First-principles data

| crystal | space group | system | method | remark | result |
|---|---|---|---|---|---|
| PdMgLiSb | F-43m, no. 216 | r2SCAN-relaxed structure | LAK | the lattice has imaginary phonons at 295 K in one or more functionals | mean Fermi velocity 6.56 ×10⁵ m/s |
| cyclo[CH(O)CHCHCHCHCHCHCH](ads) on Cu(111) | - | - | rev-vdW-DF2 | this method missed its lab check | formation energy (against H2O(g), CH4(g) and H2(g)) 10.07 eV |
| gas-phase dissociative ionization e⁻ + GaCl(NEtMe) → GaCl⁺ + NEtMe + 2 e⁻ | - | - | CCSD(T)//ωB97X-D3(BJ) | not checked against measurements | thermochemical threshold energy at 0 K 10.84 eV |
| perovskite-phase SrTiO3 with La occupying 1 of the Sr sites and Al occupying 1 of the Ti sites in 4 formula units | - | minimum-energy arrangement among those tried, (110) film, biaxial in-plane strain = +2%, P1, pseudocubic coordinates with a ≤ b, monodomain, strain clamped, T = 0 K | DFT (PBEsol) | the same calculation in r2SCAN+rVV10 missed its lab check; functionals disagree on how polar it is; for one orientation of the dopants; seems to include a switch that may be irreversible; the cell is polar, so this may be a frozen ferroelectric's response; omits the quantum motion that keeps real SrTiO3 non-polar | permittivity between fields of ±1 MV/cm (normal to the film) 144; polarization induced by 1 MV/cm (normal to the film, in the stiffer sense) 7.89 μC/cm²; energy density stored at 1 MV/cm (normal to the film, in the stiffer sense) 3.86 J/cm³ |
| MeCHO adsorbed on bare Co(0001) | - | non-dissociative adsorption, θ = 1.19 nm⁻² | r2SCAN+rVV10 | - | shortest bond from adsorbate O to surface Co 2.02 Å; shortest bond from adsorbate C to surface Co 1.99 Å; largest change in C-O bond length on adsorption 0.166 Å; largest change in C-H bond length on adsorption -0.023 Å; largest change in C-C bond length on adsorption 0.000 Å |
| clean (100) facet of TiN | - | ordered monolayer of the phosphonic acid C11H25O3P (R-PO(OH)2 → RPO3H* + ½ H2, R = undecyl), 3.74 molecules/nm², 1 per cell | r2SCAN+rVV10 on rev-vdW-DF2 geometries | this kind of calculation missed its lab check; such changes were mostly too negative | change in work function on coating 0.64 eV |
| elementary step CH3CH* + O* → CH3C* + OH* on Ru(10-15) | - | - | harmonic transition-state theory on RPBE//rev-vdW-DF2 | - | log10 of the forward rate constant in s⁻¹ (200 °C, per site at unit coverages) -3.2; log10 of the forward rate constant in s⁻¹ (300 °C, per site at unit coverages) -0.4; log10 of the forward rate constant in s⁻¹ (400 °C, per site at unit coverages) 1.6; log10 of the backward rate constant in s⁻¹ (300 °C, per site at unit coverages) -0.5 |
| corundum (aluminum oxide) | - | point defect Ga_Al, charge state 0, 1×10²⁰ defects per cm³ | r2SCAN + T-matrix and Boltzmann transport | this method missed its lab check | lattice thermal conductivity at 300 K (perpendicular to c) 33.5 W/(m K); lattice thermal conductivity at 300 K (along c) 34.3 W/(m K) |
| α-cristobalite SiO2(101) with 4.9 single silanols per nm² | - | reaction O-AlMe2* + H2O → O-AlMe(OH)* + CH4 (co-reactant's ligand exchange; following O-H* + AlMe3 → O-AlMe2* + CH4; the grafted Al is bonded to one O and one OH of the surface), 1.63 nm² cell | r2SCAN+rVV10 | - | lower bound on the transition state's imaginary frequency 1114 cm-1 |
| dissociation of TaCl5* into TaCl4* and Cl* on N-terminated ε-TaN(10-11) | - | - | harmonic transition-state theory on optB88-vdW//rev-vdW-DF2 | the same calculation in rev-vdW-DF2 missed its lab check on barriers; it probably has a faster way to split | log10 of the forward rate constant in s⁻¹ (200 °C) 11.4; log10 of the forward rate constant in s⁻¹ (300 °C) 11.5; log10 of the forward rate constant in s⁻¹ (400 °C) 11.5; log10 of the backward rate constant in s⁻¹ (300 °C, per site at unit coverages) -4.0; log10 of the reaction probability per collision from the gas (300 °C) 0.0 |
| anatase TiO2 supercell of 8 formula units with 2 Ti replaced by Sr and 2 O vacancies | - | lowest-energy configuration found, relaxed to zero stress, space group P-1, parent anatase axes with a ≤ b, single domain at 0 K and constant strain | DFT (PBEsol) | the same calculation in r2SCAN+rVV10 missed its lab check; the anatase cell is probably only metastable; the anatase cell is partly reconstructed | permittivity between fields of ±1 MV/cm (along c) 16.8; polarization induced by 1 MV/cm (along c) 1.40 μC/cm²; energy density stored at 1 MV/cm (along c) 0.70 J/cm³ |
| pristine p(2×2)-reconstructed Si(100) with buckled dimers | - | C atom (bonded to 3 H and Si; one of 3 alike) of intact adsorbed SiMe3(OH), adsorbed at a surface density of 0.85 × 10¹⁴ per cm² | r2SCAN on r2SCAN+rVV10 geometries | at best metastable, as a reacted form is lower | Bader charge of C (ground state) -0.81 e; Bader charge of C (with the core hole, counting its charge) -1.46 e; adsorbate's gain of Bader electrons with the core hole (which overstates the charge transfer) 0.13; range of the initial-state C 1s shifts over the like atoms (highest less lowest) 0.36 eV |
| ferroelectric o-phase (Pca21) Hf0.5Zr0.5O2 (001) layer between two grounded W (110) contacts | - | 8 cation planes thick, ordered alloy, bcc W strained to fit the film, abrupt single-domain model, polarization counted from cubic fluorite, with Ta in place of all the outermost cations and 1/2 O added for each outermost cation at its top interface, polarized away from the top interface | LDA on r2SCAN+rVV10 geometries | not checked against measurements | out-of-plane electric field in the film (negative if it opposes the polarization) -0.1 MV/cm |
| gas-phase reaction WF6 + HCOOH → W(HCOO)F5 + HF | - | - | ωB97M-V//ωB97X-D3(BJ) (ωB97X-V for some structures) | this method missed its lab check on activation energies | activation enthalpy at 298 K (from separated reactants, singlet path) 58.4 kJ/mol |
| reaction SiI* + H* → HI* + Si* on Ru/Si-terminated CsCl-type RuSi(110) | - | - | harmonic transition-state theory on rev-vdW-DF2 | this method missed its lab check on barriers | log10 of the forward rate constant in s⁻¹ (200 °C, per site at unit coverages) -2.0; log10 of the forward rate constant in s⁻¹ (300 °C, per site at unit coverages) 0.6; log10 of the forward rate constant in s⁻¹ (400 °C, per site at unit coverages) 2.5; log10 of the backward rate constant in s⁻¹ (300 °C, per site at unit coverages) 10.3 |
| the reaction SiCl3N(CH3)2* → N(CH3)2* + SiCl3* on Si-terminated tetragonal WSi2(112) | - | - | r2SCAN+rVV10//rev-vdW-DF2 | not checked against measurements | reaction energy (each species adsorbed separately) -0.93 eV |
| Y-doped zinc-blende Zn0.67Mg0.33O (4.17% of cation sites) with 2.08% compensating cation vacancies | - | stress-free, Zn29Mg16Y2O48 SQS supercell, one configuration | HSE06 on r2SCAN+rVV10 geometries | not checked against measurements | energy relative to the wurtzite phase 50.2 meV per formula unit |
| bare (110) face of RuAl | - | surface Ru atom (bonded to 6 Al and 4 Ru, and to N of the adsorbate; 0.2 Å above the adsorbate-free surface's top heavy atom) beside reacted SiH(NMe2)3 (split into C6H18N3Si (on Ru) and H (on Ru)), adsorbed at a surface density of 1.00 × 10¹⁴ per cm² | r2SCAN ΔSCF on r2SCAN+rVV10 geometries | its lab check passed, but had no case like this; other products may be lower | core-level Ru 3d5/2 binding-energy shift (relative to the substrate's own line) 0.25 eV; initial-state part of the Ru 3d5/2 shift (relative to the substrate's own line) 0.34 eV; final-state (screening) part of the Ru 3d5/2 shift (relative to the substrate's own line) -0.09 eV |
| gas-phase reaction TiEt2 → TiEt + Et | - | - | PBE0-D3(BJ) | - | Ti-C distance to the leaving ligand in the reactant 2.090 Å; total Wiberg-Mayer bond order to the leaving ligand 0.78; relaxed force constant of the bond that breaks 182 N/m; Bader charge on the leaving ligand in the reactant -0.59 e; electronic dissociation energy to unrelaxed fragments 271 kJ/mol |
| amorphous Si3N4 surface with 4.3 NH2 nm⁻² and 4.3 NH nm⁻² | - | reaction APTES → SiC9H23NO3* (in which the surface's N-Si bond parts; APTES = (3-aminopropyl)triethoxysilane), 1.16 nm² supercell, gas pressure 10 Pa | transition-state theory on HSE06-D3(BJ)//r2SCAN+rVV10 | r2SCAN+rVV10 missed its lab check on sticking probabilities; crowded by its periodic images; its edge-sharing tetrahedra may be unusually reactive; one patch of a glass that a learned potential made; other bonds change too; the product can fall back, so it assumes a further step that takes 1 s; the slab has a lower form; with estimated vibrations | log10 of the net rate per site in s⁻¹, ignoring competing reactions (150 °C) -4.6; log10 of the net rate per site in s⁻¹, ignoring competing reactions (250 °C) -4.1; log10 of the net rate per site in s⁻¹, ignoring competing reactions (350 °C) -3.9; log10 of the net rate per site in s⁻¹, ignoring competing reactions (450 °C) -5.0 |
| monoclinic gallium(III) oxide | - | point defect B_Ga, at the 4i position with 4 O nearest neighbours at 1.85 Å on average | DD-RSH-CAM | the carriers may be the host's own; a charge may not be stable; the host's gap may be too wide | transition level above valence band (+2/+1) 1.33 eV; transition level below conduction band (+2/+1) 4.42 eV |
| F-covered Rh(111) (9.1 F atoms per nm² on the terrace) | - | etch step *RhF3 + *F → RhF4(g) (the Rh is an adatom, and takes F from the terrace), 0.99 nm^2 surface supercell | r2SCAN+rVV10 | not checked against measurements; its electronic state is in doubt; r2SCAN+rVV10's magnetism here may be an artefact; the open-shell product is less sure | overall barrier (largest rise from any state to a later one, desorption included) 2.89 eV |
| amorphous In-Ga-Zn oxide (In:Ga:Zn = 3:2:1) | - | O atom (bonded to 1 In, 1 Ga and 2 Zn; 2.38 Å from the defect) at interstitial H (charge -1; as H on metal; nearest metals Zn at 1.8 Å, In at 1.9 Å, Ga at 2.9 Å, Zn at 3.1 Å and In at 3.1 Å) | r2SCAN meta-GGA | not checked against measurements; a learned potential made the glass; usually not the lowest form at this charge; without the cell's charged background, about 0.2 eV higher per unit of positive charge; with the core hole its sign may differ | initial-state O 1s binding-energy shift (relative to its element's mean in the defect-free film) 0.14 eV; initial-state O 1s binding-energy shift (relative to the same atom without the defect) -0.19 eV |
| amorphous In-Ga-Zn oxide (In:Ga:Zn = 2:1:2) | - | O atom (bonded to 1 In and 2 Zn; 3.07 Å from the defect) at an O vacancy holding one H (charge -1; as H on metal; the missing O was bonded to 3 In; nearest metals In at 2.1 Å, In at 2.1 Å, In at 2.2 Å, Ga at 3.3 Å and In at 3.3 Å) | HSE06 on r2SCAN geometries | such values missed their lab check; a learned potential made the glass; metals trap two of the electrons, and in HSE06 such forms are almost never as stable as charge +1 | quadrupole coupling C_Q of ¹⁷O 4.05 MHz |
| formation of [Ga(CHN4)(H2O)5]²⁺ from [Ga(H2O)6]³⁺ and CHN4⁻ in aqueous solution with release of H2O | - | ligand, in any protonation state: tetrazolate | r2SCAN-D4/SMD//B3LYP-D4 with 12 explicit outer waters | the same calculation in ωB97M-V/SMD missed its lab check; the method's mean absolute error on like measurements is 1.9 log units | log10 of the binding constant at 25 °C 3.4 |
| gaseous WOCl4(OH2) | - | name: aquatetrachlorooxotungsten | ωB97M-V without VV10//ωB97X-D3(BJ) | - | dipole moment 3.59 D |
| gas-phase dissociation As(OEt)3 → As(OEt)2 + OEt | - | - | PBE0-D3(BJ)//ωB97X-D3(BJ) | not checked against measurements; a structure keeps a stray imaginary mode | bond dissociation energy at 0 K 3.10 eV |
| amorphous mixed oxide of indium, gallium and zinc in the atomic proportions 1:2:1 | - | O atom (bonded to 1 In, 2 Ga and 1 Zn; 2.40 Å from the defect) at an O vacancy holding two H (charge +2; as one H on metal and a hydroxyl; the missing O was bonded to 1 Ga and 3 Zn; nearest metals Zn at 1.8 Å, Zn at 1.9 Å, Zn at 2.1 Å, Ga at 2.4 Å and In at 3.4 Å) | r2SCAN meta-GGA | such values missed their lab check; a learned potential made the glass | quadrupole coupling C_Q of ¹⁷O -3.13 MHz; field-gradient asymmetry η 0.61 |
| hexagonal close-packed metallic lead | - | - | r2SCAN meta-GGA | not checked against measurements; the phonons aren't converged; the lattice has imaginary phonons at 295 K in one or more functionals | product ρλ of resistivity and mean free path (constant mean free path, along a) 9.02 ×10⁻¹⁶ Ω m²; product ρλ of resistivity and mean free path (constant mean free path, along c) 7.82 ×10⁻¹⁶ Ω m²; product ρλ of resistivity and mean free path (constant mean free path, averaged over directions) 8.58 ×10⁻¹⁶ Ω m² |
| S–Lu pair (neutral atoms, isolated) | - | lowest-energy electronic solution found | scalar-relativistic r2SCAN | - | energy of the next electron configuration found above the lowest (1.1 Å apart) 0.16 eV; energy of the next electron configuration found above the lowest (1.2 Å apart) 0.34 eV; energy of the next electron configuration found above the lowest (1.3 Å apart) 0.28 eV; energy of the next electron configuration found above the lowest (1.4 Å apart) 0.76 eV |
| amorphous In-Zn oxide (In:Zn = 1:3) | - | In atom (neighbours O at 2.11, 2.18, 2.19 and 2.27 Å; nearest metal Zn at 3.01 Å; 2.17 Å from the defect) with the most spin in its sphere at an O vacancy (charge +1; the missing O was bonded to 2 In and 1 Zn; nearest metals Zn at 1.8 Å, In at 2.2 Å, In at 2.3 Å, Zn at 3.2 Å and Zn at 3.3 Å) | r2SCAN meta-GGA | not checked against measurements; a learned potential made the glass; it may ionize in a larger cell; this method's Ga and In couplings were 30 to 70% too small in two measured radicals; the isotropic part lacks core polarization; this form is never the stable one in HSE06 | isotropic ¹¹⁵In hyperfine coupling 3459 MHz; principal ¹¹⁵In hyperfine value (smallest in size) 3390 MHz; principal ¹¹⁵In hyperfine value (middle in size) 3395 MHz; principal ¹¹⁵In hyperfine value (largest in size) 3592 MHz |
| single Ta atom on unsupported 1H-phase WS2 monolayer with a W vacancy and three of the S atoms bonded to it also missing, cut from the upper face | - | - | rev-vdW-DF2 on r2SCAN+rVV10 geometries | the same calculation in r2SCAN+rVV10 missed its lab check | binding energy (at its deepest site, against the free atom, positive if bound) 10.04 eV; energy relative to the free atom (at the transition state for passing through) -9.06 eV; energy relative to an adatom on the pristine sheet (at its deepest site) -7.81 eV; energy relative to an adatom on the pristine sheet (at the transition state for passing through) -6.82 eV |